Simulation summary

At the r²SCAN+rVV10 level, the reaction C3H9OSi* + H2 → C3H10OSi + H* at a full inhibitor layer of (dimethylamino)trimethylsilane (bound by SiMe3(NMe2) + H* → SiC3H9* + C2H7N; 2.8 per nm²) on wurtzite CoO(0001) with 5.7 bridging OH per nm² (a model of native cobalt oxide) (1.40 nm² cell) (remark: this method missed its lab check on layers' densities and losses) shows a ΔETS (vs. separated reactants) of 0.71 eV, a largest barrier from a minimum on the path itself of 0.64 eV, a reaction energy from the separated reactants to the adsorbed products of 0.60 eV, a ΔE_rxn (separated reactants → separated products) of 1.67 eV and an energy cost of desorbing the volatile by-product of 1.07 eV.